PET-MAD-S 1.6 (machine-learned potential) predicts that orthorhombic NbScO₄ in Cmc2₁ (ε_biax = +2.4% in the (001) plane, all other strains zero) has an E_strained − E_unstrained of 13.35 meV atom⁻¹ and an average in-plane stress (σxx + σyy)/2 (tensile > 0) of 6.611 GPa. r2SCAN predicts that rhombohedral MgSe₂ in R3̄m (biaxially strained by +1.2% in the (0001) plane) has an E_strained − E_unstrained of 2.097 meV atom⁻¹ and an average in-plane stress (σxx + σyy)/2 (tensile > 0) of 1.104 GPa. r2SCAN predicts that tetragonal Cs₂Sr₂PBi in P4mm (biaxially strained by +3% in the (100) plane) has an E_strained − E_unstrained of 8.927 meV atom⁻¹ and an average in-plane stress (σxx + σyy)/2 (tensile > 0) of 1.013 GPa. vdW-DF predicts that monoclinic BiSbSTeSe in Cm (biaxially strained by -1% in the (100) plane) has an E_strained − E_unstrained of 1.374 meV atom⁻¹ and an average in-plane stress (σxx + σyy)/2 (tensile > 0) of -0.679 GPa. vdW-DF3-opt2 predicts that rhombohedral Al₂O₃ in R3m (biaxially strained by +3% in the (0001) plane) has an E_strained − E_unstrained of 25.80 meV atom⁻¹ and an average in-plane stress (σxx + σyy)/2 (tensile > 0) of 14.06 GPa. r2SCAN gives orthorhombic Na₂KP in Pmmn (biaxially strained by -0.75% in the (001) plane) an E_strained − E_unstrained of 0.332 meV atom⁻¹ and an average in-plane stress (σxx + σyy)/2 (tensile > 0) of -0.255 GPa. rVV10 predicts that Hf2TiS6 in P-3m1 (+2% biaxial strain in the (0001) plane, other dimensions held) has an E_strained − E_unstrained of 8.638 meV atom⁻¹ and an average in-plane stress (σxx + σyy)/2 (tensile > 0) of 3.055 GPa. r2SCAN gives Mg3BN3 in P4/mmm (-0.8% biaxial strain in the (001) plane) an E_strained − E_unstrained of 1.448 meV atom⁻¹ and an average in-plane stress (σxx + σyy)/2 (tensile > 0) of -2.505 GPa.